Cu3Sn, (001) film, about 10 Å thick, with In for the outermost Sn; DFT (PBEsol); density of states within about 0.2 eV of the Fermi level: 0.339 states/eV per atom
Hg2Ge2PAs3 [#5]; PBEsol+D3(BJ); bulk modulus: 69 GPa
Co5Ni4CuAg2 [Cm]; EAM (force field); shear modulus (Hill average): 41.24 GPa; Young's modulus (Hill average): 112.2 GPa; highest zone-centre vibration of the computed cell: 292.2 cm⁻¹; Poisson's ratio (Hill average): 0.360; longitudinal speed of sound in a polycrystal: 4.556 km/s; transverse speed of sound in a polycrystal: 2.133 km/s
Zn2Cd3Se2Te3 [#44], (010) surface, 8.7 Å thin film; r2SCAN+rVV10; computed smallest direct gap: 1.595 eV
SnW2TaS8 [#44], neutral F interstitial, relative to the pure elements, supercell of 24 atoms; SOGGA11 (remark: doubtful: it includes the strain energy of another functional's geometry); formation energy: -0.1 eV
Zn8S3O2SeTe2 [#25]; LAK; density of states within about 0.4 eV of the Fermi level: 0.082 states/eV per atom
L21 AlCo2Ta, Sn replacing Al, site fraction 1/8; HSE06 hybrid DFT; density of states within about 0.4 eV of the Fermi level: 0.152 states/eV per atom; spin polarisation near the Fermi level: 60.85 %; net spin moment of the cell: 17 μB; largest spin moment on one atom: 1.424 μB
HgPbSn3Se5 [#8]; MACE-MPA-0 (machine-learned potential) (remark: doubtful: the cells may differ in a second way, such as a distortion that only some of them made, so their differences needn't come from the stated change); volume: 27 Å³ per atom
Cu3PdN [#221]; DFT (PBEsol); density of states within about 0.4 eV of the Fermi level: 0.130 states/eV per atom
TiInTl2Cl6 [#148]; DFT (PBEsol); density of states within about 0.4 eV of the Fermi level: 0.409 states/eV per atom; spin polarisation near the Fermi level: 95.81 %; shear modulus (Hill average): 4.50 GPa; Young's modulus (Hill average): 12.24 GPa; elastic constant C11: 32.38 GPa; elastic constant C12: 20.13 GPa
PdNb3, slab cut parallel to the (010) plane, ~9 Å thick ({110} of the parent cubic lattice), outermost Nb replaced by V; r2SCAN meta-GGA (remark: doubtful); density of states within about 0.2 eV of the Fermi level: 0.967 states/eV per atom; spin polarisation near the Fermi level: 4.40 %; largest spin moment on one atom: 2.368 μB
HgSnSe2 [#160], 2D sheet, 1 monolayer; SevenNet-l3i5+D3(BJ) (machine-learned potential); cleavage energy: 0.4 J/m²
AlCr5 [#65], (010) surface, 12.1 Å thin film; optB86b-vdW (remark: doubtful); work function: 5.0 eV
Zr2NaAsTe2 [#166], neutral interstitial Te, relative to the pure elements, supercell of 24 atoms; MS-B86bl (remark: doubtful: it includes the strain energy of another functional's geometry); formation energy: 2.4 eV
InSbSe3 [#156], 2D sheet, 3-layer; PET-MAD-S 1.6+D3(BJ) (machine-learned potential); cleavage energy: 0.4 J/m²
Co3RuGe3Si [#146], neutral Si on the Ru site, calculated in a cell of 32 atoms; PBEsol+DMFT; largest lasting moment of a d shell in the paramagnet: 0.255 μB; largest instantaneous moment of a d shell: 1.429 μB
MgMnO2 [C2/m], neutral Mg vacancy, 32-atom cell, from the pure elements; r2SCAN+rVV10 (remark: doubtful: it includes the strain energy of another functional's geometry); formation energy: 3.6 eV
SrLa4Te5 [I4/mmm], (100) surface, 6.8 Å film; AM05; density of states within about 0.2 eV of the Fermi level: 0.503 states/eV per atom
WC-type MoC, Ga replacing Mo, site fraction 1/18; DFT (PBEsol); substitution energy: 4.2 eV
AgPt2Se4 [#141]; DFT (PBEsol); density of states within about 0.4 eV of the Fermi level: 0.443 states/eV per atom
Ag4Sc [#87], (110) surface, 9.2 Å thin film; HSE06 hybrid DFT; computed band gap: 0.0 eV
Pt5Mg2AsP [#99]; r2SCAN meta-GGA; bulk modulus: 164 GPa
Cs2SiF6 [Fm-3m]; r2SCAN meta-GGA; lattice constant a: 8.885 Å; vs measured: a = 8.89 Å (K2PtCl6 type (J1_1))
Hg2Zn2STe3 [#8]; DFT (PBEsol); lattice constant a: 7.489 Å; lattice constant b: 4.333 Å; lattice constant c: 14.27 Å; density: 6.792 g/cm³; mean distance to the nearest neighbour: 2.603 Å; mean distance from S to its 4 nearest neighbours: 2.590 Å